First-principles data

Task: estimate the ωB97M-V//r2SCAN+rVV10 result for the ligand transfer Cl* + Hdmae → dmae* + HCl (dmae = 2-dimethylaminoethoxide), which hands dmae to a top Hf atom (originally bonded to 4 O and 3 Cl) on chlorine-terminated m-HfO2(-111) with a Cl surface density of 9.2 nm⁻² (A = 1.31 nm² per surface cell) (remark: r2SCAN+rVV10 missed its lab check on barriers; a lower path may exist; includes the strain of a crowded layer).
Answer: activation energy E_a, referenced to the adsorbed state 1.58 eV, apparent activation barrier relative to the separated reactants 0.76 eV and maximum energy climb along the path through desorption, from any state to a later one 1.58 eV

Task: estimate the PBEsol on HSE06 geometries result for the C_{Si}–Na_{i} center in α-quartz silicon dioxide (P3221) (charge state 0, total spin 1/2, approximate point group C1).
Answer: sum of C atomic spin populations 0.63 electrons, sum of Na atomic spin populations 0.01 electrons, sum of O atomic spin populations 0.32 electrons and sum of Si atomic spin populations 0.04 electrons